DFT results

| compound | space group | system | functional | remark | net spin moment [Bohr magnetons per atom] |
|---|---|---|---|---|---|
| TiAg2Al | P4/mmm | - | HSE06 | - | 0.33 |
| SnMoTe4 | Cmc21 | in the ZrSnTe4 lattice | rev-vdW-DF2 | - | 0.12 |
| MnN | I4/mmm | +2% biaxial strain in (001), no Poisson relaxation | TM | - | 0.00 |
| UFe4Si4 | I4/m | - | HSE06 | not the ground state | 0.23 |
| InNi6Mn | P4/mmm | - | AM05+SOC | - | 0.63 |
| CuSO4 | I-4 | in the AgSO4 lattice | r2SCAN | doubtful: the cells may be in different spin or electronic states, so their differences needn't come from the stated change | 0.17 |
| Bi2MnSr | I-4m2 | at 1.5 gigapascals | PBEsol | - | 0.00 |
| MnB4 | Pnnm | - | r2SCAN+rVV10 | - | 0.13 |
| MnNaPO5 | P-1 | +4.5% [001]/[010] shear strain | PBEsol | - | 0.00 |
| NiCrF6 | R-3 | -3% (0001) biaxial strain | r2SCAN | - | 0.00 |
| Ti2NbCo3 | Amm2 | - | r2SCAN | - | 0.70 |
| Ir2FeCd | Fm-3m | - | PBEsol | - | 1.06 |
| SnFeBiSrO6 | R3 | - | r2SCAN | not the ground state | 0.50 |
| Al2Fe6N | P4/mmm | - | LDA | - | 0.94 |
| CeRbTe2 | R-3m | - | PBEsol | - | 0.25 |
| NiPt3 | P4/mmm | - | LDA+SOC | - | 0.02 |
| TiMoZrHfO8 | P222 | - | r2SCAN+SOC | - | 0.17 |
| antifluorite ReK2Cl6 | Fm-3m | - | PBEsol+SOC | not the ground state | 0.32 |
| Ba2LaRuO6 | R-3 | +3% uniaxial strain along [0001], other dimensions held | MGGAC | - | 0.30 |
| Tl2NiNaF6 | I4/mmm | in the NaPdTl2F6 lattice | PBEsol | - | 0.10 |
| Ni5Lu | P6/mmm | - | PBEsol | - | 0.22 |
| GaFe2AsO6 | R3 | - | r2SCAN | - | 0.00 |
| NiCo2Ta | I-4m2 | +3% [100]/[001] shear strain | SOGGA | - | 0.40 |
| CoMnO2F2 | Cmmm | on the lattice of CrMnO2F2 | r2SCAN | - | 1.12 |
| AlErB2O6 | R-3 | - | HSE06 | - | 0.30 |
| Al3Ru2Mn | P4/mmm | - | PBEsol | - | 0.44 |
| OsCs3O4 | I4/mmm | - | PBEsol | - | 0.12 |
| rhodochrosite (MnCO3) | R-3c | +2% uniaxial strain along [0001], other dimensions held | mBJ | - | 0.00 |
| V2CuO6 | P-1 | -2.4% biaxial strain in (001), no Poisson relaxation | HSE06 | - | 0.11 |
| Rh3PtCo4 | R3m | at 10 gigapascals | BEEF-vdW | - | 1.00 |
| SnCo4Fe8Ge3 | P-43m | - | AM05 | - | 1.29 |
| NiK4O4 | C2/m | in the Rb4NiO4 lattice | r2SCAN | - | 0.22 |